{"formula": "Ba2Au3P3", "sg": "Immm", "xc": "PBEsol", "DOS within ~0.4 eV of EF [states/eV per atom]": 0.398}
{"formula": "TaW2SnS8", "sg": "P3m1", "case": "+1% uniaxial strain along [11-20]", "xc": "LDA", "DOS within ~0.4 eV of EF [states/eV per atom]": 0.225}
{"formula": "Pd20AgAu3", "sg": "I4/mmm", "case": "uniaxial strain ∥ [110]: +2.4%", "xc": "HSE06", "remark": "doubtful: the differences between the cells may be largely numerical noise or rounding", "DOS within ~0.4 eV of EF [states/eV per atom]": 0.986}
{"formula": "HfMo2Si3C6", "sg": "P3m1", "xc": "TASK", "remark": "doubtful: the average over energy may be far from the value at the Fermi level itself, and can even change the other way", "DOS within ~0.4 eV of EF [states/eV per atom]": 0.352}
{"formula": "TcPdO4", "sg": "P2_1/c", "xc": "LDA", "DOS within ~0.4 eV of EF [states/eV per atom]": 0.539}
{"formula": "TaV2Ni6Hg3", "sg": "Cmmm", "xc": "HISS+SOC", "DOS within ~0.4 eV of EF [states/eV per atom]": 0.409}
{"formula": "Pb3V2O7", "sg": "I4/mmm", "xc": "SOGGA11", "DOS within ~0.4 eV of EF [states/eV per atom]": 0.410, "spin polarization near the Fermi level [%]": 20.85, "maximum local spin moment [μ_B]": 0.418}
{"formula": "Pu3Ge", "sg": "P4mm", "xc": "r2SCAN", "DOS within ~0.4 eV of EF [states/eV per atom]": 1.531, "maximum local spin moment [μ_B]": 5.422}
{"formula": "HfPd6Al", "sg": "Cmmm", "case": "ordered variant in P4/mmm", "xc": "BLYP", "DOS within ~0.4 eV of EF [states/eV per atom]": 0.436}
{"formula": "GeHf6C6Sn", "sg": "R3m", "xc": "optB88-vdW", "DOS within ~0.4 eV of EF [states/eV per atom]": 0.222}
{"formula": "C18H8N4Te2", "sg": "C2/m", "case": "-1% equibiaxial strain in (001)", "xc": "r2SCAN", "DOS within ~0.4 eV of EF [states/eV per atom]": 0.130}
{"formula": "Ge4P5N3", "sg": "R3", "case": "in the Sn4P5N3 lattice", "xc": "SCAN", "DOS within ~0.4 eV of EF [states/eV per atom]": 0.282}